| Crystal | Symmetry | Functional | Remark | Result |
|---|---|---|---|---|
| Tl (0001)/Si-terminated La₂SiO₅ (010) interface | - | r2SCAN+rVV10 with HSE06 band edges | - | electron barrier height 1.96 eV |
| Co₃Ag gate electrode on a-Al₂O₃ | - | r2SCAN with HSE06 band edges | a learned potential made the glass; doubtful | hole barrier height 4.20 eV |
| Fm-3m CoSi2(110) on Pa-3 RuTe2(110) | - | r2SCAN+rVV10 with HSE06 band edges | this method failed a lab check: a barrier's change between two metals on one substrate | electron barrier height -0.356 eV; hole barrier height 1.06 eV |
| cubic NaCl (100) on top of tetragonal BaTe₃ (100), coincidence cell 2 | - | r2SCAN+rVV10 | - | interfacial work of separation 0.177 J m-2; minimum interfacial distance 3.13 angstrom; interfacial dipole shift -0.143 eV |
| MgBr₂/PbBi₂Te₄ van der Waals heterostructure | - | r2SCAN+rVV10 | - | interlayer binding energy 9.94 meV/Å^2; interlayer spacing 3.52 angstrom; dipole-induced potential step at the interface -0.138 eV |
| orthorhombic ScAlN₂ (010) [wurtzite (10-10)]/CaFe2O4-type SrY₂O₄ (001) stack | - | r2SCAN+rVV10 with HSE06 band edges | - | valence band offset of the film with respect to the substrate 2.19 eV; conduction band offset of the film with respect to the substrate 1.10 eV |
| anti-Ruddlesden–Popper Ca₄Bi₂O (001)/SiO₂ (001) [P4₁2₁2] stack | - | r2SCAN+rVV10 with HSE06 band edges | - | valence band offset of the film with respect to the substrate 4.93 eV; conduction band offset of the film with respect to the substrate -1.70 eV |
| NiAl(110) on ZrO2(001) (baddeleyite structure) | - | r2SCAN+rVV10 | this method failed a lab check: a work of adhesion's change between two substrates | interfacial work of separation 1.26 J m-2; work of adhesion (capped at twice the metal surface energy) 1.26 J m-2; contact angle 112 degrees |
| Fm-3m ZrO2(110) on R-3c AlF3(01-12) | - | r2SCAN+rVV10 | - | interfacial work of separation 0.548 J m-2; minimum interfacial distance 2.23 angstrom; interfacial dipole shift 0.542 eV |
| R-3m MgCN2(01-12) on C2/m HgCdO2(100) | - | r2SCAN+rVV10 | - | interfacial work of separation 0.749 J m-2; minimum interfacial distance 2.08 angstrom; interfacial dipole shift 0.0773 eV |
| HfTa₃Si₂ | Fmm2, No. 42 | r²SCAN | - | calculated E_gap 0.00 eV |
| Ruddlesden-Popper Ca₃Ti₂O₇ (100) on top of tetragonal SrO₂ (001) | - | r2SCAN+rVV10 | - | interfacial work of separation 0.562 J m-2; minimum interfacial distance 2.46 angstrom; interfacial dipole shift -0.241 eV |
| cubic ZrIr₃ (110) on top of monoclinic In₆S₇ (100) | - | r2SCAN+rVV10 with HSE06 band edges | this method failed a lab check: a barrier's change between two metals on one substrate | electron barrier height 0.437 eV; hole barrier height 0.268 eV |
| Fm-3m K2Te(110) on F-43m BeS(110) | - | r2SCAN+rVV10 | - | interfacial work of separation 0.496 J m-2; minimum interfacial distance 2.47 angstrom; interfacial dipole shift -1.49 eV |
| Zr₃C₂Sb | P6₃/mmc, No. 194 | r²SCAN | - | enthalpy of formation -0.95 eV atom⁻¹ |
| Pm-3m CoAl(110) on P-43m Cu3NbSe4(110) | - | r2SCAN+rVV10 with HSE06 band edges | this method failed a lab check: a barrier's change between two metals on one substrate | electron barrier height 0.983 eV; hole barrier height 1.17 eV |
| tetragonal Pb₂ZrTiO₆ (110) [perovskite (100)] on top of cubic GeTe (100) | - | r2SCAN+rVV10 | - | interfacial work of separation 0.646 J m-2; minimum interfacial distance 3.07 angstrom; interfacial dipole shift 0.376 eV |
| cubic AlP (110) on top of skutterudite IrSb₃ (110) | - | r2SCAN+rVV10 | - | minimum interfacial distance 2.38 angstrom |
| cubic Xe (100) on top of β-SiB₃ (010), coincidence cell 4 | - | r2SCAN+rVV10 | - | interfacial work of separation 0.162 J m-2; minimum interfacial distance 3.14 angstrom; interfacial dipole shift -0.992 eV |
| Ni (100)/ML Bi₂Te₃ contact | - | r2SCAN+rVV10 | the sheet didn't stay whole | rigid work of separation 2.65 J m-2; interfacial spacing 1.97 angstrom; work function Φ of the contact 5.06 eV; change in vacuum level upon adsorption of the 2D material -0.509 eV |
| orthorhombic CaCl₂ (010)/tetragonal LaCuOS (101) stack, coincidence cell 2 | - | r2SCAN+rVV10 with HSE06 band edges | - | valence band offset of the film with respect to the substrate -3.25 eV; conduction band offset of the film with respect to the substrate 0.938 eV |
| Sb (0001)/ε-TaN-type TaN (10−11) interface | - | r2SCAN+rVV10 | - | interfacial work of separation 1.15 J m-2; work of adhesion (capped at twice the metal surface energy) 0.601 J m-2; contact angle 0 degrees; interfacial separation 2.00 angstrom |
| cubic LaZn (110) on top of cubic La₂Hf₂O₇ (110) | - | r2SCAN+rVV10 with HSE06 band edges | this method failed a lab check: a barrier's change between two metals on one substrate | hole barrier height 4.54 eV |
| fcc Pt (111) on top of fcc Co (111) | - | r2SCAN+rVV10 | - | interfacial work of separation 4.67 J m-2; minimum interfacial distance 2.39 angstrom; Φ(film) − Φ(substrate) 0.565 eV |